Calculated properties

Formula  Symmetry  Method  Cell volume per atom [Å^3/atom]
C2CuInO6  R-3, No. 148  DFT (PBEsol)  10.3